| formula | case | functional | remark | result |
|---|---|---|---|---|
| the gas-phase reaction cod → cyclo[CCH2CH2CHCHCH2CH2CH] + H | cod: 1,5-cyclooctadiene | ωB97M(2)//PBE0-D3(BJ) | not checked against measurements | 298 K enthalpy of reaction 438.9 kJ mol⁻¹ |
| gas-phase reaction Sr(Me-amd)2 + H2O → Sr(OH)(Me-amd) + HMe-amd | Me-amd: N,N'-dimethylacetamidinato | r²SCAN-D4//PBE0-D3(BJ) | not checked against measurements | molar enthalpy of reaction, Δ_rH_m, at 298 K 31.5 kJ mol⁻¹ |
| gas-phase reaction PBr3 + NH3 → PBr2(NH2) + HBr | - | ωB97M-V//PBE0-D3(BJ) | not checked against measurements | molar enthalpy of reaction, Δ_rH_m, at 298 K 0.3 kJ mol⁻¹; Gibbs free energy of reaction at 298 K and 1 bar -2 kJ mol⁻¹; Gibbs free energy of reaction at 500 K and 1 bar -5 kJ mol⁻¹; Gibbs free energy of reaction at 700 K and 1 bar -8 kJ mol⁻¹ |
| the gas-phase reaction cyclo[CH(CH2CH3)CH2CH2CH2CH2CH2] → cyclo[C(CH2CH3)CH2CH2CH2CH2CH] + H2 | - | r²SCAN-D4//PBE0-D3(BJ) | not checked against measurements | 298 K enthalpy of reaction 112.6 kJ mol⁻¹ |